Computed values

Crystal  Space group  Case  Functional  Electronic DOS in a window of about ±0.4 eV centered on the Fermi energy [states/eV per atom]
TiCuAl6  Cmmm, No. 65  -  r²SCAN  0.323
Ba2Nb5O9  P4/mmm  Ra substituting for Ba, 1 in 4  r²SCAN  0.168
LaSc3Al8  P3m1  Hf substituting for Sc (next to 12 Al, 1 La and 3 Sc), 1 in 9  r2SCAN-L  0.557
Mg2Ge  P31m  neutral H interstitial, 27-atom cell  r²SCAN  0.173